When a (10-10)-oriented InAu2Ca surface in P63/mmc (12.2 Å film) is calculated with DFT-HSE06, the theoretical band gap is 0.00 eV.

When TlGdSe2 in R-3m is calculated with DFT-HSE06, the theoretical band gap is 1.37 eV.